Computed values

PBEsol gives the band of the bend of SiH bonded to three Si (8 modes per cell) at the reacting site before the step Si-H* + RuCp2 → Si-Ru(C5H5)* + CpH on (2×1)-reconstructed Si(100) surface with each dimer atom capped by a single H (in-plane cell area of 1.2 nm²) (remark: not checked against measurements; rough, from few k-points) an IR intensity per cell summed over both in-plane directions of 2300 km/mol.
rev-vdW-DF2 predicts that the band of the antisymmetric C-H stretch of CH3 bonded to Si (2 modes per cell) at the reacting site after the step O-H* + SiMe2(NMe2)2 → O-SiMe(NMe2)2* + CH4 on amorphous SiO2 with a surface OH density of 4.1 nm⁻² (in-plane cell area of 1.5 nm²) (remark: not checked against measurements; one small patch, and a learned potential made the glass; the product may have lower forms) has an absolute IR intensity A per cell (E-field perpendicular to the surface) of 2.3 km/mol.